Simulation summary

Within RPBE on r²SCAN+rVV10 geometries, a shorted capacitor of wurtzite AlN (0001) between Ru(0001) electrodes (8 cation planes thick, hcp Ru strained to fit the film, abrupt single-domain model, with 1/3 N removed for each outermost cation at its top interface, polarized toward the top interface) (remark: not checked against measurements; includes any change in the interface's reconstruction) is found to have an energy change from the stoichiometric interface (relative to N2 at 0 K, uncorrected) of 2.74 eV per N removed.